Simulation summary

We ran LDA on CaO3 in Aea2 (+1.5% biaxial strain in the (001) plane, other dimensions held) and found that its energy relative to the unstrained cell is 3.352 meV/atom and its mean in-plane stress, positive in tension is 3.035 GPa.
We ran BEEF-vdW on barium gold zinc arsenide (Ba3Au2Zn2As4) in P-3m1 (uniaxial strain ∥ [1-100]: +3%) and found that its energy relative to the unstrained cell is 5.030 meV/atom and its uniaxial stress, positive in tension is 2.011 GPa.